{"formula": "Cu2GeS3", "sg": "Imm2", "xc": "DFT-r2SCAN", "formation energy per atom [eV per atom]": -0.43, "experiment": "Cu2GeS3 (Cc): formation enthalpy = -0.3691 eV/atom (298 K, EMF)"}
{"formula": "ReV3", "sg": "Fm-3m", "xc": "DFT-r2SCAN", "theoretical density [g/cm^3]": 10.47, "average distance from each atom to its closest neighbor [angstrom]": 2.595, "a-axis length [angstrom]": 5.992, "average Re-site bond length (8 nearest neighbors) [angstrom]": 2.595}
{"formula": "AlAgS2", "sg": "P3m1", "xc": "DFT-r2SCAN", "softest optical mode frequency at q = 0 (negative if unstable) [cm-1]": 34.47}
{"formula": "GaInScY", "sg": "F-43m", "xc": "MACE-MPA-0 (machine-learned potential)", "softest optical mode frequency at q = 0 (negative if unstable) [cm-1]": 116.6}